Calculated properties

formula & symmetry & case & theory & result \\
\hline
Mg$_4$IrPtAl$_2$ & P$\bar{6}$m2 & - & r2SCAN meta-GGA & formation energy per atom -0.7 eV atom⁻¹ \\
Hf$_2$N$_2$S & I4/mmm & - & r2SCAN meta-GGA & formation energy per atom -1.8 eV atom⁻¹ \\
Ni$_{10}$SnSb & C2/m & - & HISS & cell volume per atom 12 A^3/atom \\
HfTi$_3$Ru$_2$Pt$_2$Sb$_4$ & C2 & - & SevenNet-l3i5 (machine-learned potential) & cell volume per atom 20 A^3/atom \\
Hf$_2$CN & Pnnm & - & HSEsol & cell volume per atom 12 A^3/atom \\
SrCaPt2Cd & Imm2 & - & r2SCAN meta-GGA & DOS near E$_F$ (about ±0.2 eV) 0.412 states/eV per atom \\
Ti$_2$InC MAX phase & - & - & MACE-MPA-0 (machine-learned potential) & cell volume per atom 15 A^3/atom \\
Ba$_3$NiO$_4$ & R$\bar{3}$c & - & LDA+U & largest local spin magnetic moment μ$_{spin}$ 1.438 Bohr magnetons \\
RbAu$_3$S$_2$ & P$\bar{3}$m1 & - & DFT (PBEsol) & formation energy per atom -0.4 eV atom⁻¹ \\
In$_3$B$_2$P$_3$As$_2$ & Imm2 & - & MACE-MPA-0 (machine-learned potential) & cell volume per atom 21 A^3/atom \\
SrAl$_2$Y & Fm$\bar{3}$m & - & PET-OMat-S (machine-learned potential) & Hill-averaged shear modulus G$_H$ 23.45 GPa; VRH-averaged elastic modulus E 59.66 GPa; C11 53.53 GPa; C12 38.63 GPa; C44 48.02 GPa; Poisson's ratio (Voigt–Reuss–Hill average) 0.272 \\
cubic diamond (carbon) & - & +2.4% uniaxial strain parallel to [111] & DFT (PBEsol) & strain energy per atom 11.19 meV/atom; σ (uniaxial, tension positive) 26.99 GPa \\